Formula & Case & Functional & Remark & Initial-state contribution to the O 1s binding energy shift from the average over O atoms in the defect-free film [eV] & Initial-state chemical shift of the O 1s XPS binding energy from the same atom's defect-free value [eV] \\
\hline
low-density amorphous InGaZnO$_4$ (5.53 g/cm³) & O atom (neighbours Ga at 1.85 Å (which has 4 O), Zn at 2.04 Å (5 O), In at 2.10 Å (6 O); 3.09 Å from the defect) at an O vacancy holding one H (charge -1; as H on metal; the missing O was bonded to 2 In, 1 Ga and 1 Zn; nearest metals Zn at 1.6 Å, In at 2.0 Å, In at 2.7 Å, Ga at 3.3 Å and Zn at 3.4 Å) & DFT-r2SCAN & not checked against measurements; a learned potential made the glass; metals trap two of the electrons, and in HSE06 such forms are almost never as stable as charge +1; includes a lasting rearrangement of the glass; without the cell's charged background, about 0.2 eV higher per unit of positive charge; with the core hole its sign may differ & -0.98 & -1.16 \\